Simulation summary

[HSE06] regular Si atom (as a self-trapping site) near the interface of HfO2/SiO2 on Si(110), amorphous SiO₂ at its second interface with HfO₂ (interface 3), 1.6 Å into the SiO₂, O coordination 4 (remark: one site in one model; shallow levels aren't counted): stable charge across the gap of Si = 0.00 e
[HSE06] interstitial O near the interface of Hf₀.₅Zr₀.₅O₂/SiO₂ on Si(001), 6.5 Å into the Si from interface 1, the upper (001) face of Si against SiO2, bonded to 2 Si at charge 0 (remark: one site in one model; shallow levels aren't counted): stable charge across the gap of Si = 0.00 e
[r²SCAN] dangling bond on a Si atom back-bonded to three Si atoms, with Cl added, near the interface between Al₂O₃ and Si(001), interface 2 (lower Si(001) face in contact with Al₂O₃), 0.6 Å into the Si (remark: one site in one model; shallow levels aren't counted; a lower structure may be missing): stable charge across the gap of Si = 0.00 e